Computed values

compound	symmetry	case	method	remark	result
PH3 adsorbed at the Ru/Si-terminated (110) face of CsCl-type RuSi	-	-	detailed balance with unit sticking on r²SCAN+rVV10//rev-vdW-DF2	the same calculation in rev-vdW-DF2 missed its lab check on binding energies; some starts fell apart, so it may be short-lived	log10(kd/s⁻¹) for desorption at 200 °C -0.5; log10(kd/s⁻¹) for desorption at 300 °C 2.3; log10(kd/s⁻¹) for desorption at 400 °C 4.2
Cl-covered Si(001)-2×1	-	band of the antisymmetric Si-Cl stretch of Cl bonded to Si (2 modes per cell) at the reacting site after the step SiCl2(g) + Cl* → SiCl3* (at a surface Ge atom next to Si), 2.4 nm² cell	PBEsol	not checked against measurements; the product may have lower forms; rough, from few k-points	infrared band strength per cell, summed over the two in-plane axes 240 km/mol
amorphous SiO2 with 4.1 OH per nm²	-	C atom (in C6H15O3Si; bonded to 3 H and C; one of 3 alike) of the adsorbed product of the step O-H* + Si(OEt)4 → O-Si(OEt)3* + EtOH, coverage 0.69 per nm²	HSE06 ΔSCF on r²SCAN+rVV10 geometries	not checked against measurements; one small patch, and a learned potential made the glass; the surface is metastable, as it has a lower form; the product may have lower forms	core-level C 1s binding-energy shift (relative to C bonded to 3 H and C in gaseous Si(OEt)4) -0.12 eV
rutile (titania)	-	Ce_{Ti} center, best-case growth conditions for incorporation, μ_Ce = -9.02 eV and μ_Ti = -7.76 eV with the elemental standard states as zero	r²SCAN with HSE06 band edges	not checked against measurements	E_form at the VBM (q = +2) 1.78 eV; E_form at the VBM (q = 0) 1.83 eV; defect formation enthalpy with the Fermi energy at midgap 1.83 eV
H2O on a suspended single layer of MoSe2	-	adsorbed as the whole molecule, 0.66 per square nanometre	HSE06-D3//r²SCAN+rVV10	not checked against measurements	adsorption energy E_ads (negative = exothermic) -0.17 eV
gas-phase dissociation SnH3(iPr)⁺ (in loosely held pieces) → SnH3⁺ + iPr	-	-	ωB97M-V//ωB97X-D3(BJ)	not checked against measurements	energy of dissociation at 0 K 1.78 eV
TiF4 on Al-terminated γ-TiAl(110)	-	-	detailed balance with unit sticking on optB88-vdW//rev-vdW-DF2	the same calculation in rev-vdW-DF2 missed its lab check on binding energies	log10(kd/s⁻¹) for desorption at 200 °C -9.9; log10(kd/s⁻¹) for desorption at 300 °C -5.1; log10(kd/s⁻¹) for desorption at 400 °C -1.8
cubic In3La	Pm-3m	r2SCAN lattice parameters and atomic positions	LAK	-	ρ₀λ figure of merit in the constant-mean-free-path approximation 12.4 ×10⁻¹⁶ Ω m²
gaseous Mg(tBu)Cl⁻	-	doublet, anion of: (tert-butyl)chloromagnesium	ωB97X-D3(BJ)	-	zero-point energy EZP 3.272 eV
wurtzite GaN	P63mc	Si on Ga's site next to a vacancy of Ga, charge +1, spin 3/2, about C1 symmetry, nucleus: Si with 4 N at 1.71 to 1.81 Å, part of the defect, 5.15 Å from the atom with the most spin	DD-PBE0 on HSE06 geometries	a state with opposed spins is lower; the ground state is unsure	N↑ − N↓ in the atom's Voronoi cell 0.000 electrons
SrTiO3 (perovskite, 8 f.u.) with N-for-O substitution (×2) and O vacancy (×1)	-	min-energy config. found, stress = 0, SG Pm	r²SCAN+rVV10	not checked against measurements	normalized projection of the VBM onto O atoms 0.58; normalized projection of the VBM onto N atoms 0.32; normalized projection of the VBM onto Ti atoms 0.06; proportion of the conduction band edge derived from titanium states 0.94
gas-phase reaction Zr(MeCp)(NMe2)3 → Zr(MeCp)H(NMe2)2 + MeN=CH2	-	-	PBE0-D3(BJ)	-	absolute value of the TS imaginary frequency 163 cm-1; C-H distance of the breaking bond at the TS 2.302 Å; Zr-N distance of the breaking bond at the TS 2.634 Å; d(Zr-H) of the forming bond in the transition state 1.935 Å